formula & case & method & remark & result \\
\hline
an extra Co atom in amorphous HfSiO4 & Fermi level at mid-gap & PBEsol on r2SCAN geometries & not checked against measurements; a learned potential made the glass & thermodynamically stable charge state 1 e \\
β-Si3N4(0001) surface with 6.0 NH2 groups and 6.0 NH groups per nm² & etch step (*N)2(*NH)Zr(NH2) + HCl(g) → (*N)2(*NH)ZrCl + NH3(g) (HCl replacing NH2; Zr in place of the reacting Si atom; the site also has a dative bond to *NH), simulation box with 1.50 nm² in-plane area & transition-state theory on HSE06-D3(BJ)//r2SCAN+rVV10 with a ωB97M-V cluster correction & r2SCAN+rVV10 missed its lab check on barriers; a barrierless path may exist; a higher saddle may lie on the way; the products lie above the transition state; the saddle covers only a later part of the step; the saddle may be that of another motion & log₁₀ k at 25 °C (barrier crossing from the start of the path, k in s⁻¹) 6.3; log₁₀ k at 250 °C (barrier crossing from the start of the path, k in s⁻¹) 9.1; log₁₀ k at 600 °C (barrier crossing from the start of the path, k in s⁻¹) 10.6 \\
gaseous Co3(CO)9Se & from the crystal with space group P-1, 2 formula units per primitive cell & rev-vdW-DF2 & - & dipole moment 1.19 D; ⟨Co–C⟩ 1.783 Å; ⟨Co–Se⟩ 2.285 Å; mean bridged Co-Co distance 2.649 Å \\
Ir(111) with a quarter monolayer of O adsorbed at fcc hollows in a (2×2) pattern & N atom (in C10H28N5Ta; bonded to 2 C and Ta; N-C 1.45 to 1.46 Å, N-Ta 2.01 Å; one of 3 alike) of reacted Ta(NMe2)5 (split into C10H28N5Ta (on Ir and O) and 2 × H (on Ir)), coverage 0.98 × 10¹⁴ cm⁻² & r2SCAN on r2SCAN+rVV10 geometries & other products may be lower & N Bader charge (ground state) -1.23 e; final-state Bader charge of N, including the core-hole charge -1.18 e; Bader electrons gained by the adsorbate upon core-hole creation (overestimates the charge transfer) 0.57 \\
the gas-phase dissociative electron attachment e⁻ + Si(O)H → SiO⁻ + H & - & PBE0-D3(BJ)//ωB97X-D3(BJ) & not checked against measurements & thermochemical reaction threshold ΔE(0 K) 0.79 eV \\
4H-silicon carbide & silver substitutional on carbon, 4H, hex. C site, net charge +3, 1E+20 defects/cc, excl. free-carrier scattering, orientation avg. & HSE06 (partly with r2SCAN force constants) + T-matrix and Boltzmann transport & the same calculation in r2SCAN missed its lab check on dopants that give free carriers; the defect's scattering is probably a little low; from a small supercell, whose images affect the defect strongly & reduction in lattice thermal conductivity at 300 K 68 %; additional thermal resistivity at 300 K 4.5 m K/kW \\
amorphous Al2O3 with 7.2 OH per nm² & dicarbonyl(methylcyclopentadienyl)(nitrosyl)molybdenum adsorbed, 1.11 nm² cell & ωB97M-V//r2SCAN+rVV10 & not checked against measurements; one patch of a glass that a learned potential made; the slab has a lower form & energy of molecular adsorption, with negative values meaning bound -1.27 eV \\
O at the Σ7 (21-30)[0001] symmetric tilt grain boundary in hcp Ru & areal solute density 1.64 atoms/nm² & DFT (r2SCAN) & this method missed its lab check & segregation energy at the most favorable segregation site, referenced to the lowest-energy bulk Ru site (negative means segregation is favorable) -2.05 eV \\